Computed values

Q: What does DFT (PBEsol) give for substitutional phosphorus on the selenium site (next to 2 Cd and 2 Hg) in HgCd2Se2Te in Cm, No. 8 (sublattice concentration 1/12)?
A: The substitution energy is 1.4 eV.

Q: What does PET-OMat-S (machine-learned potential) give for Ba substituting for La in fergusonite LaNbO4 in C2/c (1 in 4)?
A: The substitution energy is 4.2 eV.

Q: What does optB88-vdW give for substitutional zinc on the palladium site in PdLaP in P63/mmc, No. 194 (sublattice concentration 1/8) (remark: doubtful: it includes the strain energy of another functional's geometry)?
A: The substitution energy is 1.4 eV.

Task: estimate the DFT (PBEsol) result for substitutional gold on the silver site in AgNi3Ca2Sb4 in P-4m2, No. 115 (sublattice concentration 1/4).
Answer: substitution energy -0.2 eV

Q: What does DFT-LDA give for substitutional antimony on the copper site in SnCu3 in P63/mmc, No. 194 (sublattice concentration 1/18) (remark: doubtful: it includes the strain energy of another functional's geometry)?
A: The substitution energy is 2.2 eV.

Task: estimate the optB88-vdW result for Br substituting for Te in Sb2Se2Te in R-3m (1 in 7) (remark: doubtful: it includes the strain energy of another functional's geometry).
Answer: substitution energy -0.7 eV

Q: What does DFT-LDA give for substitutional tungsten on the gallium site in zinc-blende gallium(III) arsenide (sublattice concentration 1/16) (remark: doubtful: it includes the strain energy of another functional's geometry)?
A: The substitution energy is 3.9 eV.

Q: What does r2SCAN+D3(BJ) give for substitutional antimony on the tungsten site in WTaS2Se2 in P3m1, No. 156 (sublattice concentration 1/4)?
A: The substitution energy is 4.2 eV.

Task: estimate the DFT (PBEsol) result for substitutional scandium on the iron site in FeLa2LiO6 in R-3, No. 148 (sublattice concentration 1/4) (remark: not the ground state).
Answer: substitution energy -1.3 eV

Q: What does r2SCAN+rVV10 give for substitutional hafnium on the titanium site in TiLa3Sb5 in P63/mcm, No. 193 (sublattice concentration 1/4)?
A: The substitution energy is -0.3 eV.

Task: estimate the PET-OMAD-S (machine-learned potential) result for substitutional lithium on the molybdenum site in α-molybdenum diboride in P6/mmm, No. 191 (sublattice concentration 1/18).
Answer: substitution energy -1.1 eV

Q: What does r2SCAN meta-GGA give for substitutional tantalum on the magnesium site in Cu2MgSiS4 in Pmn21, No. 31 (sublattice concentration 1/4)?
A: The substitution energy is 4.2 eV.

Q: What does HSE06 hybrid DFT give for substitutional cadmium on the aluminum site in cubic Laves phase ytterbium dialuminide (sublattice concentration 1/16) (remark: doubtful: it includes the strain energy of another functional's geometry)?
A: The substitution energy is 0.4 eV.

Task: estimate the r2SCAN meta-GGA result for substitutional zinc on the magnesium site in MgCaBa in I4mm, No. 107 (sublattice concentration 1/9).
Answer: substitution energy -0.2 eV

Q: What does r2SCAN meta-GGA give for Sn substituting for Ti in D022 TiAl3 in I4/mmm (1 in 9)?
A: The substitution energy is 3.5 eV.

Task: estimate the DFT-LDA result for substitutional indium on the palladium site in Zn3Pd2PtZr3 in P31m, No. 157 (sublattice concentration 1/6) (remark: doubtful: it includes the strain energy of another functional's geometry).
Answer: substitution energy 1.2 eV